*AlCl2I → *AlCl2 + *I on NiAl(100) (Al-terminated)
functional: RPBE//rev-vdW-DF2
activation barrier from the adsorbed reactant: 0.18 eV
energy of the transition state relative to the gas-phase reactant: -1.80 eV

Cu(100), with half a layer of Cl in fourfold hollows (c(2×2)), recoil ejection of CuCl from the surface, kick along the outward normal to the group CuCl as a whole with ligands that it shared with its neighbours, which has 8 Cu-Cu, 1 Cu-Cl and 3 Cl-Cu bonds to the surface and whose Cu lies 1.66 Å below the highest atom, 1.01 nm² cell at 0 K, one trajectory after a recoil of 6.222 eV
functional: r2SCAN molecular dynamics
kinetic energy of the CuCl along the normal (at 134.57 fs): 2.01 eV
kinetic energy of the CuCl along the normal (at 162.53 fs): 1.53 eV
kinetic energy of the CuCl along the normal (at 194.78 fs): 1.00 eV
kinetic energy of the CuCl along the normal (at 236.71 fs): 0.51 eV
kinetic energy of the CuCl along the normal (at 294.49 fs): 0.28 eV

3C-SiC(001)-2×1 with the rest of the surface covered by H, reaction SiHCl3(g) → SiHCl2* + Cl* (dissociative adsorption) at the two atoms of one dimer (bare Si and bare Si), 1.52 nm² cell
functional: r2SCAN+rVV10
length of the new Si-Si bond in the product: 2.40 Å
length of the new Cl-Si bond in the product: 2.06 Å

pristine W(211), recoil ejection of W from the surface, kick along the outward normal to the W atom, which has 8 W-W bonds to the surface and is outermost, 0.98 nm² cell at 0 K, one trajectory after a recoil of 10.59 eV
functional: r2SCAN molecular dynamics
gain in potential energy (at 195.63 fs): 9.37 eV
gain in potential energy (at 249.63 fs): 9.56 eV

surface step Mo(acac)3* → Mo(CH$_{3}$C(O)CC(CH$_{3}$)O)(acac)2* + H* on a slab of Mo(110) carrying 24.0 preadsorbed B atoms per nm², 1.75 nm² cell, acac: acetylacetonate
functional: optB88-vdW//rev-vdW-DF2
remark: the same calculation in rev-vdW-DF2 missed its lab check on clean surfaces' barriers; the search may have missed a lower arrangement of the layer
activation barrier from the adsorbed reactant: 0.89 eV
energy of the transition state relative to the gas-phase reactant: -1.42 eV

Rh (Fm-3m), step edge parallel to [001] between (110) terraces, unreconstructed, one layer high, from the vicinal (320) surface with terraces 6.7 Å wide
functional: PBEsol
remark: the same calculation in r2SCAN+rVV10 missed its lab check
step formation energy per period: 290 meV
step formation energy per length: 76.8 meV/Å

polar o-phase (Pca21) HfO$_{2}$ (010) film with 6 layers of metal ions and vacuum on both sides, polar axis c, with 2 NH3 taken up on each face per 26 Å² cell
functional: r2SCAN on r2SCAN+rVV10 geometries
remark: not checked against measurements
surface energy (mean of both faces, relative to the crystal and free NH3 at 0 K): 0.51 J/m2
energy relative to the bulk monoclinic (P21/c) phase and free NH3 at 0 K: 201.1 meV per cation

hafnon (HfSiO$_{4}$), interstitial nitrogen
functional: HSE06
remark: this charge state isn't settled
distance from the N atom to its nearest neighbour, O (charge +3): 1.25 Å
distance from the N atom to its nearest neighbour, O (charge 0): 1.35 Å
distance from the N atom to its nearest neighbour, O (charge -1): 1.49 Å
distance from the N atom to its nearest neighbour, Si (charge -3): 1.81 Å

reaction AlH(dmap)* → AlH* + dmap* on Al-terminated Ni$_{2}$Al$_{3}$(10-11), dmap: 1-dimethylamino-2-propoxide
functional: harmonic transition-state theory on r2SCAN+rVV10//rev-vdW-DF2
remark: the same calculation in rev-vdW-DF2 missed its lab check on barriers; DFT didn't follow the whole path
log10 of the forward rate constant in s⁻¹ (200 °C): 0.6
log10 of the forward rate constant in s⁻¹ (300 °C): 2.8
log10 of the forward rate constant in s⁻¹ (400 °C): 4.3
log10 of the backward rate constant in s⁻¹ (300 °C, per site at unit coverages): 1.8

the reaction MoCl4* → MoCl3* + Cl* on Si-terminated tetragonal MoSi2(112) precovered with 6.5 CH3 per nm², 1.24 nm² cell
functional: harmonic transition-state theory on r2SCAN+rVV10//rev-vdW-DF2
remark: the same calculation in rev-vdW-DF2 missed its lab check on clean surfaces' barriers; the layer has a lower arrangement that the search missed; the surface itself rearranges; the layer rearranges into a higher form than its reference, and a lower one may exist; may include a further rebuilding of the surface; may be too fast, as any rise to the separated fragments isn't counted
log10 of the reaction probability per collision from the gas (300 °C, if the layer doesn't block it): -5.0

diamond cubic Si (Fd-3m), complex formed by interstitial chromium and an indium substitutional, in its lowest form at each charge
functional: DD-r2SCAN
lowest principal value of the elastic dipole (positive if it expands the crystal) (charge +1, Fermi level at the valence band top): 7.2 eV
middle principal value of the elastic dipole (positive if it expands the crystal) (charge +1, Fermi level at the valence band top): 10.8 eV
highest principal value of the elastic dipole (positive if it expands the crystal) (charge +1, Fermi level at the valence band top): 15.6 eV

2H-AlN, native aluminum interstitial, net spin 1 μB at charge +2 and 0 μB at charge +1
functional: r2SCAN
remark: one charge is never the lowest (negative U); such values missed their lab check
relaxation energy (charge +2, from the geometry of charge +1): 1.27 eV
Huang Rhys factor (charge +2, from the geometry of charge +1): 36
effective phonon energy (charge +2, along the +2/+1 configuration coordinate): 31 meV
relaxation energy (charge +1, from the geometry of charge +2): 1.20 eV
Huang Rhys factor (charge +1, from the geometry of charge +2): 35
effective phonon energy (charge +1, along the +2/+1 configuration coordinate): 30 meV

CHCHCHCHC(a) → CHCHCH(a) + CHC(a) at the Si-terminated Mo$_{5}$Si$_{3}$(110) surface
functional: RPBE//rev-vdW-DF2
activation barrier from the adsorbed reactant: 1.27 eV

interstitial H near the interface of amorphous HfO2 on monolayer WSe2, 0.4 Å into the monolayer WSe2 from interface 2, bonded to 1 O at charge +1, bonded to 1 Hf at charge -1
functional: HSE06+D3(BJ)
remark: one site in one model; shallow levels aren't counted; its depth differs with its charge
stable charge across the gap of monolayer WSe2: 1 e

CH$_{3}$C(O)CHC(CH$_{2}$)O* ⟶ CH$_{3}$C(O)CHCCH$_{2}$* + O* on a 15.3 nm⁻² Si-precovered, Si-terminated IrSi(011) surface (b < a < c), 1.57 nm² cell
functional: r2SCAN+rVV10//rev-vdW-DF2
remark: not checked against measurements; the surface itself rearranges; an adsorbed state may be short-lived; the layer is metastable
reaction energy (each species adsorbed separately): -1.13 eV

gaseous SiH3(StBu), name: (tert-butanethiolato)silane
functional: binary-encounter-Bethe (BEB) theory on G0W0 levels//ωB97X-D3(BJ)
remark: not checked against measurements
electron-impact ionization rate coefficient (Maxwellian electrons, kT = 2 eV): 5.3e-16 m³/s
electron-impact ionization rate coefficient (Maxwellian electrons, kT = 3 eV): 4.3e-15 m³/s
electron-impact ionization rate coefficient (Maxwellian electrons, kT = 5 eV): 2.8e-14 m³/s
electron-impact ionization rate coefficient (Maxwellian electrons, kT = 10 eV): 1.5e-13 m³/s

sapphire (Al$_{2}$O$_{3}$), complex formed by a lanthanum atom occupying an aluminum lattice site and a carbon atom occupying an aluminum lattice site, charge -1, atom: C with 2 O at 1.36 to 1.38 Å and 1 La at 2.93 Å, part of the defect
functional: r2SCAN
Bader charge of C (ground state): 1.16 e

α-cristobalite SiO2(101) with 4.9 single silanols per nm², N atom (in C8H17CoN2; bonded to 2 C and Co; accepting an H bond from O; one of 2 alike) of the adsorbed product of the step O-H* + Co(iPr-amd)2 → O-Co(iPr-amd)* + HiPr-amd (iPr-amd = N,N'-diisopropylacetamidinato), coverage 0.61 per nm²
functional: r2SCAN ΔSCF on r2SCAN+rVV10 geometries
remark: not checked against measurements; the product may have lower forms
core-level N 1s binding-energy shift (relative to N bonded to 3 H in gaseous NH3): -2.25 eV
initial-state part of the N 1s shift (relative to N bonded to 3 H in gaseous NH3): 0.71 eV
final-state (screening) part of the N 1s shift (relative to N bonded to 3 H in gaseous NH3): -2.96 eV

HCHO adsorbed on the (0001) surface of Ru precovered with 3.1 Me-amd per nm², 1.59 nm² cell, Me-amd: N,N'-dimethylacetamidinate
functional: rev-vdW-DF2
shortest bond from adsorbate C to surface Ru: 2.25 Å
shortest bond from adsorbate O to surface Ru: 2.07 Å
C-H bond length within the adsorbate: 1.14 Å
C-O bond length within the adsorbate: 1.33 Å

gas-phase NCO⁺ formation via e⁻ + Sc(NCO)$_{3}$ → Sc(NCO)$_{2}$ + NCO⁺ + 2e⁻
functional: CCSD(T)//ωB97X-D3(BJ)
remark: not checked against measurements
thermochemical threshold energy at 0 K: 17.11 eV

glassy ZrSiO$_{4}$, one triplet O2 molecule, at one cell's bottleneck, in a ring of 3 Zr, 2 Si and 5 O atoms, centred 1.95 Å from the nearest atom of the undisturbed glass, closest contact O to O 2.35 Å
functional: r2SCAN on r2SCAN+rVV10 geometries
remark: not checked against measurements; a learned potential made the glass; bonds of the glass change; the search can miss sites where the gas takes an electron or reacts
barrier to permeation (highest point of the easiest path through the glass, relative to the free gas): 1.91 eV
barrier to diffusion (highest point of the easiest path through the glass, relative to the lowest site): 1.59 eV

gaseous HfH3(SH), name: trihydrido(sulfanyl)hafnium
functional: binary-encounter-Bethe (BEB) theory on G0W0 levels//ωB97X-D3(BJ)
remark: not checked against measurements
electron-impact ionization rate coefficient (Maxwellian electrons, kT = 2 eV): 3.5e-16 m³/s
electron-impact ionization rate coefficient (Maxwellian electrons, kT = 3 eV): 3e-15 m³/s
electron-impact ionization rate coefficient (Maxwellian electrons, kT = 5 eV): 1.9e-14 m³/s
electron-impact ionization rate coefficient (Maxwellian electrons, kT = 10 eV): 8.7e-14 m³/s

SiMe3(NMe2) adsorbed on Ge(111), with one H on each top Ge atom, coverage 0.80 per nm², intact
functional: r2SCAN+rVV10
net Bader charge on the adsorbate: 0.01 e
vacuum level shift on adsorption: -0.25 eV

the reactant complex of the gas-phase silylation YCl3 + SiHCl3 → Y(SiCl3)Cl2 + HCl, singlet
functional: ωB97X-D3(BJ)
entropy at 298 K and 1 bar relative to the separated reactants: -160.7 J/(mol K)
Y-Cl distance (shorter additional bond between the two reactants): 2.90 Å
Y-Cl Mayer bond order (shorter additional bond between the two reactants): 0.24
Y-Cl distance (longer additional bond between the two reactants): 2.91 Å
Y-Cl Mayer bond order (longer additional bond between the two reactants): 0.24
total Hirshfeld charge on the first reactant's atoms: -0.37 e

bare GaAs(110), Hf atom (bonded to 3 N and 5 C) of intact adsorbed HfCp(NMe2)3, coverage 0.74 per nm²
functional: PBEsol ΔSCF on r2SCAN+rVV10 geometries
remark: its lab check passed, but had no case like this; its calibration, in a metal, may not carry over; less sure for a transition metal in a compound
core-level Hf 4f7/2 binding energy (from the vacuum level of the adsorbate-free surface, calibrated to one measured line): 20.76 eV

gallium zinc oxide (amorphous, 5 Ga per 1 Zn), Zn atom (bonded to 4 O; 3.97 Å from the defect) at interstitial H (charge +1; as a hydroxyl; nearest metals Ga at 2.4 Å, Ga at 2.4 Å, Ga at 2.6 Å, Zn at 2.7 Å and Zn at 3.1 Å)
functional: r2SCAN
remark: not checked against measurements; a learned potential made the glass; without the cell's charged background, about 0.2 eV higher per unit of positive charge; with the core hole its sign may differ
initial-state Zn 1s binding-energy shift (relative to its element's mean in the defect-free film): -0.02 eV
initial-state Zn 1s binding-energy shift (relative to the same atom without the defect): -0.09 eV

gallium zinc oxide (amorphous, 2 Ga per 1 Zn), Zn atom (with a share of the trapped electrons; neighbours O at 1.89, 1.98 and 2.48 Å; nearest metal Ga at 2.30 Å; 4.29 Å from the defect) at an O vacancy holding one H (charge -1; as H on metal; the missing O was bonded to 3 Ga; nearest metals Ga at 1.5 Å, Ga at 2.0 Å, Zn at 2.7 Å, Ga at 2.8 Å and Zn at 3.4 Å)
functional: HSE06 ΔSCF on r2SCAN geometries
remark: not checked against measurements; a learned potential made the glass; metals trap two of the electrons; without the cell's charged background, about 0.2 eV higher per unit of positive charge
core-level Zn 2p binding-energy shift (relative to its element's mean in the defect-free film): -0.50 eV

clean rhenium (0001) surface, ordered monolayer of the amine C4H11N (R-NH2 → RNH2*, R = butyl), 5.08 molecules per nm², 1 per cell
functional: rev-vdW-DF2
remark: not checked against measurements
reaction energy per molecule (from the uncoated surface and the gas, negative if favourable): -1.20 eV
reaction energy per area (from the uncoated surface and the gas, negative if favourable): -6.1 eV/nm²
work function of the uncoated surface: 5.26 eV

pristine MgO (100) facet, N atom (in a molecule with no bond to the surface; bonded to 2 C and Hf; one of 3 alike) of intact adsorbed HfCp(NMe2)3, coverage 0.71 per nm²
functional: PBEsol ΔSCF on r2SCAN+rVV10 geometries
remark: not checked against measurements
core-level N 1s binding-energy shift (relative to N bonded to 2 C and Hf in gaseous HfCp(NMe2)3, a mean over 3 such atoms): 0.01 eV

single nickel adatom at the B-type step edge, with its triangular microfacet, on palladium (111)
functional: transition-state theory on r2SCAN+rVV10 with PBEsol's prefactor
remark: this method missed its lab check on barriers; the slab's magnetism may be an artefact
rate per path of descending the step by a hop (25 °C): 0.28 s⁻¹
rate per path of descending the step by a hop (100 °C): 120 s⁻¹
rate per path of descending the step by a hop (250 °C): 110000 s⁻¹
rate per path of descending the step by a hop (400 °C): 4.9e+06 s⁻¹

zinc-blende ZnTe, zinc-site vacancy, net spin 0 μB at charge 0 and 1 μB at charge -1
functional: r2SCAN
remark: the spin is unsure; one charge would lose its carrier to a band
mass-weighted displacement ΔQ between the charge states (0/-1): 13.84 amu^½ Å
largest displacement of an atom between the charge states (0/-1): 0.65 Å

ZrHfO$_{4}$ (Pc), cobalt atom occupying a hafnium lattice site, polar orthorhombic phase, Hf and Zr in alternate (001) planes, charge -1, spin 2, about C1 symmetry, nucleus: O with 2 Zr at 2.00 to 2.13 Å and 1 Co at 2.01 Å, 2.01 Å from the atom with the most spin
functional: HSE06
isotropic ¹⁷O hyperfine coupling a: -14.7 MHz
axial ¹⁷O hyperfine coupling b (A∥ = a + 2b): -4.95 MHz
quadrupole coupling eQVzz/h of ¹⁷O: -2.77 MHz
field-gradient asymmetry η: 0.83
net spin on the atom (in its Voronoi cell): 0.116 electrons
net s spin on the atom (in its PAW sphere): 0.008 electrons